crystal, space group, method, interband ε2 (3 eV), interband ε2 (5 eV)
tetragonal Hf2TaRu5B2, P4/mbm, DFT (r2SCAN), 28, 16